Calculations on trigonal Fe3Co2Mn (P-3m1) with MACE-MPA-0 (machine-learned potential) yield a second-order elastic constant C44 of 74.13 GPa, a ν (Hill average) of 0.281, a polycrystalline P-wave velocity of 5.863 km s⁻¹, a transverse wave speed cT in a polycrystalline solid of 3.237 km s⁻¹ and a Debye temperature (elastic) of 475.7 K.
Calculations on tetragonal Ti2FeNi9 (P4/mmm) with EAM (force field) yield a second-order elastic constant C44 of 99.17 GPa, a ν (Hill average) of 0.315, a polycrystalline P-wave velocity of 5.402 km s⁻¹, a transverse wave speed cT in a polycrystalline solid of 2.808 km s⁻¹ and a Debye temperature (elastic) of 410.9 K.